Calculations on the product complex (PC) for the abstraction MoBr4(g) + CH3(g) → MoBr3(g) + CH3Br(g) (quartet) with ωB97M-V//ωB97X-D3(BJ) (remark: not checked against measurements) yield a H − H(separated reactants) at 298 K of -67.7 kJ/mol.
Calculations on HNMe2 adsorbed on bare Cu(100) (coverage 0.99 per nm², intact) with vdW-DF2 (remark: the same calculation in r2SCAN+rVV10 missed its lab check) yield an adsorption energy (negative if bound) of -0.75 eV.
With ωB97X-D3(BJ), we obtain for gaseous ZrH3(SH) (name: trihydrido(sulfanyl)zirconium) a zero-point energy of 0.700 eV, a lowest harmonic vibrational frequency of 133 cm⁻¹ and a highest normal-mode frequency (harmonic) of 2666 cm⁻¹.
With r2SCAN ΔSCF on r2SCAN+rVV10 geometries, we obtain for a surface O atom (bonded to H and Si, and to Al of the adsorbate; donating an H bond to O; 0.1 Å below the adsorbate-free surface's top heavy atom) beside the adsorbed product of the step O-H* + AlMe2Cl → O-AlMeCl* + CH4 on hydroxylated α-cristobalite SiO2(101) (single silanols, 4.9 OH/nm²) (coverage 0.61 per nm²) (remark: its lab check passed, but had no case like this; the product may have lower forms) an O 1s BE (vs. E_vac of the adsorbate-free surface, one-point calibration to experiment) of 540.01 eV, an O 1s binding energy shift relative to the substrate peak of 2.04 eV, an O 1s BE shift from the substrate line (initial-state part only) of 1.75 eV and a final-state contribution to the O 1s core-level shift relative to the substrate peak of 0.29 eV.
With ωB97M-V//PBE0-D3(BJ), we obtain for the gas-phase reaction InH2(NHtBu) → InH + tBuNH2 (remark: not checked against measurements) a heat of reaction at 298 K (ΔH, negative if exothermic) of 25.8 kJ/mol, a ΔG_r at 298 K and 1 bar of -15 kJ/mol, a ΔG_r at 500 K and 1 bar of -44 kJ/mol and a ΔG_r at 700 K and 1 bar of -71 kJ/mol.
With HSE, we obtain for V_O in low-density a-InGaZnO4 (5.53 g/cm³) (mean over sites) (remark: a learned potential made the glass; not checked against measurements) a minimum one-hop energy barrier for vacancy migration, charge +2 of 0.69 eV.
Calculations on the gas-phase dissociative ionization e⁻ + ZnMe(SMe) → ZnMe⁺ + SMe + 2 e⁻ with r2SCAN-D4//ωB97X-D3(BJ) (remark: not checked against measurements) yield a thermochemical onset at 0 K of 10.74 eV.
With r²SCAN, we obtain for an O atom (bonded to 3 In; 2.63 Å from the defect) at an O vacancy holding one H (charge +1; as H on metal; the missing O was bonded to 1 In, 1 Ga and 1 Zn; nearest metals Ga at 1.8 Å, In at 2.1 Å, Zn at 2.4 Å, In at 3.2 Å and Zn at 3.3 Å) in a-InGaZnO (In:Ga:Zn = 4:2:3) (remark: such values missed their lab check; a learned potential made the glass) an electric quadrupole coupling constant C_Q of the O-17 nucleus of 4.73 MHz and a quadrupolar asymmetry of 0.68.
With PBEsol on HSE06 geometries, we obtain for an interstitial cadmium atom (Cd_i) in diamond cubic elemental silicon [Fd-3m] (charge +1, spin 1/2, about Td symmetry, nucleus: Si with 4 Si at 2.35 to 2.36 Å, 4.72 Å from the atom with the most spin, mean of 4 alike) (remark: this charge is never the stable one; probably depends on the cell's size; the isotropic part lacks core polarization) an A_iso(²⁹Si) of -21.1 MHz and an axial spin-dipolar term b of the ²⁹Si A-tensor (A∥ = a_iso + 2b) of -0.22 MHz.
With r²SCAN, we obtain for an In atom (bonded to 4 O; to 5 O without the defect; 2.29 Å from the defect) at an O vacancy (charge 0; the missing O was bonded to 4 In; nearest metals In at 1.7 Å, In at 2.2 Å, In at 2.3 Å, In at 2.6 Å and Zn at 3.1 Å) in amorphous In-Zn-O with In:Zn = 1:1 (remark: not checked against measurements; a learned potential made the glass; includes a lasting rearrangement of the glass; with the core hole its sign may differ) an initial-state In 1s core-level shift (CLS) from the mean In binding energy in the defect-free film of 0.56 eV and an initial-state ΔBE(In 1s) vs. the same atom without the defect of 0.22 eV.
With rev-vdW-DF2, we obtain for SiClI* → SiI* + Cl* on Si-terminated TiSi(210) (b < c < a) (remark: not checked against measurements) a reaction energy with each species adsorbed separately of 0.06 eV.
Calculations on β-Ga2O3 (C2/m) with Cl on 1.67% of the O sites (9.5×10²⁰ cm⁻³) (periodic array of neutral dopants, site beside 3 Ga (1 of them tetrahedral), at the undoped r2SCAN lattice, no spin-orbit coupling) with HSE06 on r2SCAN geometries (remark: this method missed its lab check) yield a calculated Δ(E_C − E_V) on doping for the host-like band edges of -0.100 eV.
With r2SCAN+rVV10, we obtain for the etch step *AlF3 + HCl(g) → *AlF3-Cl + H (on 1 O) (HCl splitting its H-Cl bond) on fluorinated α-Al2O3(1-102), with 8.2 terminal F and 8.2 bridging F per nm² (1.22 nm² cell) (remark: the saddle covers only a later part of the step; the surface is metastable, as it has a lower form; charges from the smooth valence density) a Bader charge of the reacting O atom at the transition state of -1.56 e, a Bader charge of the reacting Al atom at the transition state of 2.52 e, a Bader charge of the reacting Cl atom at the transition state of -0.49 e and a Bader charge of the reacting H atom at the transition state of 0.46 e.
Calculations on an O atom (bonded to 1 In and 3 Zn; to 1 In, 1 Ga and 2 Zn without the defect; 3.84 Å from the defect) at an O vacancy (charge 0; the missing O was bonded to 1 In, 1 Ga and 2 Zn; nearest metals Zn at 1.7 Å, In at 1.7 Å, Ga at 2.0 Å, Zn at 2.4 Å and Zn at 3.5 Å) in a-InGaZnO (In:Ga:Zn = 2:1:3) with LAK on r2SCAN geometries (remark: such values missed their lab check; a learned potential made the glass; it may ionize in a larger cell; includes a lasting rearrangement of the glass; the sign means little, as η is near 1) yield an electric quadrupole coupling constant C_Q of the O-17 nucleus of 1.41 MHz.
Calculations on Pca2₁ HfO2 with 25% Ti on the cation sites (stress-free, one quasi-random Hf24Ti8O64 cell, uniform polarization reversal through the tetragonal structure) with HSE06 on r2SCAN+rVV10 geometries (remark: the tetragonal structure is no minimum here, so the path may pass by others) yield a calculated bandgap (at the transition state) of 4.5 eV.
With r2SCAN+rVV10//rev-vdW-DF2, we obtain for the reaction Al(CH3CH(CH2)CH3)3* → Al(CH3CH(CH2)CH3)2* + CH3CH(CH2)CH3* on Al/Ni-terminated NiAl(110) precovered with 1.8 (Cp) per nm² (1.64 nm² cell) (remark: the same calculation in rev-vdW-DF2 missed its lab check on clean surfaces' barriers; an adsorbed state may be short-lived; the saddle has no imaginary mode on a rigid slab; getting through the layer probably has a higher barrier) a barrier height from the adsorbed reactant to the transition state of 0.54 eV.
With TASK on r2SCAN geometries, we obtain for Ti-substituted In2O3 (Ia-3, 6.25% of the In sublattice, dopant concentration 1.9×10²¹ cm⁻³) (periodic array of neutral dopants, site beside 6 O, at the undoped r2SCAN lattice, site symmetry 2, no spin-orbit coupling) (remark: not checked against measurements; another form is close in energy, and other methods may prefer it; the band is ill-defined, so it's taken as rigid; dopant states pin the Fermi level, so the carrier count is an estimate) an E_F − E_CBM of 1.422 eV.
Calculations on the decomposition of surface-bound CH2C(O)O to surface-bound CHC(O)O and hydrogen adatom on Ir(211) with rev-vdW-DF2 yield a transition-state C–H bond length for the bond being broken of 1.50 angstrom, a rigid-slab imaginary frequency at the first-order saddle point, given as a positive number of 727 cm⁻¹, a net Bader charge on the adsorbate in the activated complex of -0.65 e and a ZPE correction to the forward barrier of -0.16 eV.
With transition-state theory on HSE06-D3(BJ)//r2SCAN+rVV10, we obtain for the reaction [C4H7O2]* + Ru(EtCp)2 → EtCp* + [C4H7O2]Ru(EtCp) (Ru(EtCp)2 = bis(ethylcyclopentadienyl)ruthenium) at a full inhibitor layer of butanoic acid (bound by nPrCOOH + NH2* → C4H7O2* + NH3; 4.3 per nm²) on a-Si3N4 with an areal density of 4.3 per nm² for NH2 and 4.3 per nm² for NH (1.16 nm² cell, gas at 10 Pa) (remark: not checked against measurements; from a constrained structure, not a true saddle; its edge-sharing tetrahedra may be unusually reactive; one patch of a glass that a learned potential made; the final products' energy is unknown; the slab has a lower form; with estimated vibrations) a log10 of the net rate per site in s⁻¹ at 150 °C, for this reaction in the absence of competing ones of -95.1, a log10 of the net rate per site in s⁻¹ at 250 °C, for this reaction in the absence of competing ones of -77.2 and a log10 of the net rate per site in s⁻¹ at 350 °C, for this reaction in the absence of competing ones of -65.0.
Calculations on MoO2Cl2 adsorbed on a full inhibitor layer of acetylacetone (enol) (bound by Hacac + OH* → C5H7O2* + H2O; 3.3 per nm²) on amorphous HfO2 with 6.7×10¹⁴ OH/cm² (1.19 nm² cell) with r2SCAN+rVV10 (remark: not checked against measurements; one patch of a glass that a learned potential made) yield a molecular adsorption energy (negative if bound) of -0.67 eV.
Calculations on tetragonal pentamolybdenum trisilicide [I4/mcm] (0.2 at.% excess Si) with RPBE + dilute-defect thermodynamics (remark: the same calculation in r2SCAN missed its lab check on diffusion in compounds; a lower path may exist) yield an effective activation energy for Mo-vacancy-mediated diffusion in the basal plane at 300 °C (formation + migration) of 4.69 eV, an effective activation energy for Si-vacancy-mediated diffusion in the basal plane at 300 °C (formation + migration) of 7.66 eV, an apparent basal-plane diffusion activation energy at 300 °C, Mo antisite–vacancy complex mechanism, formation plus migration of 8.72 eV, an apparent basal-plane diffusion activation energy at 300 °C, Si antisite–vacancy complex mechanism, formation plus migration of 4.42 eV and an effective activation energy for divacancy-mediated diffusion in the basal plane at 300 °C (formation + migration) of 5.52 eV.
Calculations on a freestanding ZrO2 membrane with (101) faces and 6 cation layers, derived from the tetragonal P42/nmc polymorph (indexed on a 3.6 × 3.6 × 5.2 Å cell, bare, doped with 1 Al for Zr and 1 interstitial H per 45 Å² cell, dopants in the middle layers) with r2SCAN+rVV10 (remark: not checked against measurements; the doped film is only metastable; the k-mesh can miss a band edge) yield an ionisation energy I measured to the upper of the slab's two vacuum levels of 7.15 eV, an ionisation energy on the lower-vacuum-level side of 7.03 eV, an electron affinity (EA) at the higher-vacuum-level face of 2.91 eV, an electron affinity of the surface with the lower vacuum level of 2.79 eV and a calculated bandgap (counting any surface states) of 4.2 eV.
Calculations on ZrO2:La,Y (P21/c monoclinic), La on 3.12% and Y on 3.12% of cation sites, compensating vacancies on 1.56% of O sites (stress-free, one quasi-random Zr30LaYO63 cell) with r2SCAN+rVV10 yield a mean La charge state from Bader partitioning, positive for electron loss of 2.13 e, a mean Zr charge state from Bader partitioning, positive for electron loss of 2.68 e, a mean Y charge state from Bader partitioning, positive for electron loss of 2.24 e and a mean O charge state from Bader partitioning, positive for electron loss of -1.34 e.
Calculations on a Cl atom (bonded to Nb) of intact adsorbed NbCl5 on clean Rh(111) (coverage 1.01 per nm²) with RPBE ΔSCF on r2SCAN+rVV10 geometries (remark: its lab check passed, but had no case like this; at best metastable, as a reacted form is lower; a charge-transfer final state, so the main line may lie higher) yield a Cl 2p3/2 binding energy (referenced to the Fermi level, calibrated to one measured line) of 197.55 eV.
Calculations on the elementary step TiF* → Ti* + F* on the (100) surface of TiN with mixed N/Ti termination with rev-vdW-DF2 (remark: this method missed its lab check) yield a barrier height from the adsorbed reactant to the transition state of 1.32 eV.
Calculations on an O atom (bonded to 1 In and 3 Zn; 1.71 Å from the defect) at interstitial H (charge -1; as a hydroxyl; nearest metals Zn at 2.1 Å, In at 2.4 Å, Zn at 2.5 Å, Zn at 2.6 Å and Zn at 2.9 Å) in a-InGaZnO (In:Ga:Zn = 5:1:6) with HSE06 on r2SCAN geometries (remark: such values missed their lab check; a learned potential made the glass; the structure isn't a minimum in HSE06; it may ionize in a larger cell; metals trap two of the electrons, and in HSE06 such forms are almost never as stable as charge +1; includes a lasting rearrangement of the glass) yield an electric quadrupole coupling constant C_Q of the O-17 nucleus of 2.64 MHz.
With PBE0-D3(BJ)//ωB97X-D3(BJ), we obtain for gaseous CFBr3 (name: tribromofluoromethane) (remark: not checked against measurements) an adiabatic ionization energy (rearranged cation) of 10.10 eV, an EA_vert of 0.51 eV, an electron affinity E(optimized neutral) − E(optimized anion) of 1.47 eV and a vertical detachment energy of the anion of 2.91 eV.
Calculations on Ti-doped m-Hf0.5Zr0.5O2 (P21/c), 6.25 cat% Ti (clamped to the polar phase's (111) plane at +1% biaxial strain, in its own lowest orientation, one quasi-random Hf15Zr15Ti2O64 cell) with r2SCAN+rVV10 yield an effective coordination of O atoms of 3.4 and an average length of bonds to O of 2.114 angstrom.
With PBE0-D3(BJ), we obtain for the gas-phase reaction Sn(NMe2)(OH)3 → Sn(NMe2)(OH)2 + OH a d(Sn-O) to the leaving ligand in the reactant of 1.958 angstrom, a total Wiberg-Mayer bond index to the leaving ligand of 0.72, a reciprocal of the compliance constant of the bond that breaks of 329 N/m, an atoms-in-molecules (AIM) charge on the leaving ligand in the reactant of -0.63 e and an electronic bond dissociation energy without fragment relaxation of 370 kJ/mol.
Calculations on the Ru-F complex (substitutional Ru and off-center substitutional F on two Al sites) in cubic aluminium [Fm-3m] (108-site supercell) with PBEsol on rescaled r2SCAN geometries (remark: not checked against measurements; takes r2SCAN's k-mesh correction, which is too large for this functional; may include binding to the vacancy beside F; may not be converged with the k-mesh; only an order of magnitude, with no vibrational entropy) yield a base-10 logarithm of the mass-action constant for pair formation at 100 °C (dilute solution, concentrations per host atom) of 3.3 and a base-10 logarithm of the mass-action constant for pair formation at 400 °C (dilute solution, concentrations per host atom) of 2.3.
With B2GP-PLYP-D3(BJ)//ωB97X-D3(BJ), we obtain for the gas-phase dissociative electron attachment e⁻ + GaMe(NH2) → GaMe + NH2⁻ (remark: not checked against measurements) a thermochemical onset at 0 K of 1.49 eV.
With transition-state theory with Eckart tunneling on CCSD(T)//ωB97X-D3(BJ), we obtain for the gas-phase protolysis SiH3N(CH3)2 + N2H4 → SiH3NHNH2 + HN(CH3)2 (remark: the same calculation in ωB97M-V missed its lab check on rates) a log10 k_HPL at 100 °C (k in cm³/molecule/s) of -28.3, a log10 k_HPL at 200 °C (k in cm³/molecule/s) of -25.6, a log10 k_HPL at 300 °C (k in cm³/molecule/s) of -23.7 and a log10 k_HPL at 400 °C (k in cm³/molecule/s) of -22.4.